DFT results

Within r²SCAN, Ti at the coincidence interface of Cu(111) with Ti(0001) (one solute per 0.66 nm² of interface, lattice-matched at 4:3 surface cells with a 30° twist, mismatch strain of -0.6% and -0.6% taken up by Ti) (remark: this method missed its lab check; an idealized interface, with no sites tried inside the Ti; the conductor would break within itself first) is found to have a Rice-Wang ΔW_sep per solute, solute retained on the cleaved Cu surface (< 0 embrittling) of 0.07 eV and a segregation-induced change in ideal work of fracture per unit area, solute ending up on the Cu fracture surface of 0.02 J/m2.
Nb-segregated Mo(001)/TiN(001) coincidence interface (one impurity atom per 0.79 nm², near-coincidence match of 8:9 surface cells, in-plane rotation 45°, misfit accommodated by straining TiN -0.7% and -0.7%) was studied in r²SCAN (remark: this method missed its lab check; an idealized interface, with no sites tried inside the TiN; may not be fully relaxed), where its Rice-Wang ΔW_sep per solute, solute retained on the cleaved Mo surface (< 0 embrittling) equals 0.33 eV and its segregation-induced change in ideal work of fracture per unit area, solute ending up on the Mo fracture surface equals 0.07 J/m2.
Within GGA-PBEsol, Cu at the Σ13 (510)[001] symmetric tilt grain boundary in bcc Mo (one impurity atom per 0.76 nm²) (remark: only its sign in r2SCAN was checked against measurements) is found to have a Rice-Wang strengthening energy per solute atom (positive = strengthening, negative = embrittling), solute left at its as-cleaved site of -0.43 eV.
Cl on the Al site at the coincidence interface between Al3Sc(111) and Ta-terminated TaN(0001) in the WC structure (one impurity atom per 0.87 nm², near-coincidence match of 1:4 surface cells, in-plane rotation 0°, misfit accommodated by straining TaN -1.6% and -1.6%) was studied in GGA-PBEsol (remark: the same calculation in r2SCAN missed its lab check; an idealized interface, with no sites tried inside the TaN; the conductor would break within itself first), where its ΔW_sep per solute atom (Rice-Wang), solute on the Al3Sc fracture surface, negative for embrittlement equals -2.51 eV.
Sb substituting for Si at the Σ11 (113)[1-10] symmetric tilt grain boundary in fluorite CoSi2 (one solute atom per 0.94 nm²) was studied in RPBE (remark: not checked against measurements; the fracture surfaces are metastable), where its Rice-Wang embrittlement energy per solute atom, signed negative for embrittlers and positive for cohesion enhancers, solute at its lowest-energy site on either fracture surface equals -1.92 eV.
O-segregated Cu(001)/TiN(001) coincidence interface (one impurity atom per 0.83 nm², near-coincidence match of 13:9 surface cells, in-plane rotation 33.7°, misfit accommodated by straining TiN 1.5% and 1.5%) was studied in RPBE (remark: the same calculation in r2SCAN missed its lab check; an idealized interface, with no sites tried inside the TiN), where its Rice-Wang ΔW_sep per solute, solute retained on the cleaved Cu surface (< 0 embrittling) equals -0.67 eV.
O dopant at the coincidence-site-lattice interface between Cu(111) and two stacked graphene sheets (one solute atom per 0.66 nm², matched at 12:13 surface cells, rotated by 16.1°, graphene strained by -1.5% and -1.5%) was studied in r²SCAN+rVV10 (remark: the same calculation in r2SCAN missed its lab check; an idealized interface, with no sites tried inside the graphene), where its Rice–Wang ΔW_sep per solute atom (solute on the graphene fracture surface, < 0 if embrittling) equals 2.88 eV and its change in the work of separation per area (solute on the graphene fracture surface) equals 0.70 J/m².
the Σ5 (310)[001] symmetric tilt coincidence-site-lattice boundary in CsCl-type NiAl with W occupying the Al site (one impurity atom per 0.78 nm²) was studied in GGA-PBEsol (remark: not checked against measurements), where its Rice-Wang embrittlement energy per solute atom, signed negative for embrittlers and positive for cohesion enhancers, solute at its lowest-energy site on either fracture surface equals -0.04 eV.
Within rev-vdW-DF2, C dopant at the coincidence-site-lattice interface between Ir(111) and two stacked graphene sheets (one solute atom per 0.83 nm², matched at 13:16 surface cells, rotated by 13.9°, graphene strained by -0.5% and -0.5%) (remark: the same calculation in r2SCAN missed its lab check; an idealized interface, with no sites tried inside the graphene) is found to have a Rice-Wang ΔW_sep per solute, solute retained on the cleaved Ir surface (< 0 embrittling) of -0.12 eV.
N in an interstitial site at the Si-terminated 3C-SiC(111)/Si-terminated NiSi2(111) coincidence boundary (one impurity atom per 1.13 nm², near-coincidence match of 9:13 surface cells, in-plane rotation 13.9°, misfit accommodated by straining SiC 2.9% and 2.9%) was studied in r²SCAN (remark: this method missed its lab check; an idealized interface, with no sites tried inside the SiC; the conductor would break within itself first; includes a transfer of charge that parted faces wouldn't have), where its ΔW_sep per solute atom (Rice-Wang), solute on the SiC fracture surface, negative for embrittlement equals -0.57 eV and its solute-induced change in the work of separation per unit area, with the solute left on the SiC fracture surface equals -0.08 J/m2.
Within RPBE, Mg replacing Cu at the (101)[010] STGB in θ-CuAl2 (one impurity atom per 0.92 nm²) (remark: not checked against measurements; a lower structure of the clean boundary exists) is found to have a Rice-Wang embrittlement energy per solute atom, signed negative for embrittlers and positive for cohesion enhancers, solute at its lowest-energy site on either fracture surface of -0.96 eV.
Zn at the coincidence-site-lattice (CSL) interface of Cu(111) and trigonal Ta2N(0001) with Ta termination (one impurity atom per 0.72 nm², near-coincidence match of 13:9 surface cells, in-plane rotation 13.9°, misfit accommodated by straining Ta2N -1.2% and -1.2%) was studied in r²SCAN (remark: this method missed its lab check; an idealized interface, with no sites tried inside the Ta2N; the conductor would break within itself first), where its Rice-Wang ΔW_sep per solute, solute retained on the cleaved Cu surface (< 0 embrittling) equals -0.19 eV and its segregation-induced change in ideal work of fracture per unit area, solute ending up on the Cu fracture surface equals -0.04 J/m2.
Mn at the fcc Rh Σ7 (321)[-111] symmetric tilt GB (one impurity atom per 0.81 nm²) was studied in r²SCAN (remark: only its sign was checked against measurements; the host has moments that may be an artifact), where its Rice-Wang embrittlement energy per solute atom, signed negative for embrittlers and positive for cohesion enhancers, solute at its lowest-energy site on either fracture surface equals -0.49 eV and its change in the Griffith work of interfacial separation due to the solute (most stable site on either fracture surface) equals -0.10 J/m2.
Re segregant at the coincidence interface between Cu(111) and β-Si3N4(0001) (one impurity atom per 0.50 nm², near-coincidence match of 9:1 surface cells, in-plane rotation 0°, misfit accommodated by straining Si3N4 -0.3% and -0.3%) was studied in r²SCAN (remark: this method missed its lab check; an idealized interface, with no sites tried inside the Si3N4; the conductor would break within itself first; the fracture surfaces are metastable; includes a transfer of charge that parted faces wouldn't have), where its ΔW_sep per solute atom (Rice-Wang), solute on the Si3N4 fracture surface, negative for embrittlement equals 0.55 eV and its solute-induced change in the work of separation per unit area, with the solute left on the Si3N4 fracture surface equals 0.18 J/m2.
silicon segregated at the Mo(110)∥Ru(0001) coincidence interface (one solute per 1.05 nm² of interface, lattice-matched at 15:16 surface cells with a 24.7° twist, mismatch strain of 3% and 0.9% taken up by Ru) was studied in r²SCAN (remark: this method missed its lab check; an idealized interface, with no sites tried inside the Ru), where its Rice-Wang ΔW_sep per solute, solute retained on the cleaved Ru surface (< 0 embrittling) equals -0.08 eV and its segregation-induced change in ideal work of fracture per unit area, solute ending up on the Ru fracture surface equals -0.01 J/m2.
Ti-segregated Mo(110)/wz-AlN(000-1) coincidence interface, N-terminated (one impurity atom per 0.84 nm², near-coincidence match of 6:5 surface cells, in-plane rotation 19.5°, misfit accommodated by straining AlN 1.4% and -0.6%) was studied in r²SCAN (remark: this method missed its lab check; an idealized interface, with no sites tried inside the AlN; includes a transfer of charge that parted faces wouldn't have), where its ΔW_sep per solute atom (Rice-Wang), solute on the AlN fracture surface, negative for embrittlement equals -4.23 eV and its solute-induced change in the work of separation per unit area, with the solute left on the AlN fracture surface equals -0.80 J/m2.